DFT results

Crystal & System & Functional & Remark & Result \\
\hline
bare RuAl(110) & I atom (in ISi; bonded to Si) of reacted SiI4 (split into ISi (on Ru) and 3 × I (on Ru)), coverage 1.00 per nm² & r2SCAN+rVV10 & other products may be lower & internuclear distance of the iodine-silicon bond 2.45 Å; z − z(top heavy atom of the adsorbate-free surface) 4.2 Å \\
pristine monoclinic ZrO$_2$($\bar{1}$11) & I atom (in H2ISi; bonded to Si, and to Zr of the surface) of reacted SiH2I2 (split into H2ISi (on O and Zr) and I (on Zr)), adsorbate coverage of 0.75 per nm² & r2SCAN+rVV10 & other products may be lower & internuclear distance of the iodine-silicon bond 2.51 Å; bond length between adsorbate I and surface Zr 3.30 Å; z − z(top heavy atom of the adsorbate-free surface) 2.0 Å \\
gaseous silicon tetraiodide (SiI4) & I atom (bonded to Si; one of 4 alike), isolated molecule & r2SCAN+rVV10 & - & internuclear distance of the iodine-silicon bond 2.44 Å \\
Ru(0001), with a quarter layer of O in hcp hollows (2×2) & I atom (bonded to Si) of intact adsorbed SiH2I2, coverage 0.99 per nm² & r2SCAN+rVV10 & at best metastable, as a reacted form is lower & internuclear distance of the iodine-silicon bond 2.56 Å; z − z(top heavy atom of the adsorbate-free surface) 4.4 Å \\
Si(100)-p(2×2) (clean, buckled dimers) & I atom (bonded to Si, and to Si of the surface) of intact adsorbed SiH2I2, adsorbate coverage of 0.85 per nm² & r2SCAN+rVV10 & at best metastable, as a reacted form is lower & internuclear distance of the iodine-silicon bond 2.51 Å; bond length between adsorbate I and surface Si 2.82 Å; z − z(top heavy atom of the adsorbate-free surface) 1.9 Å \\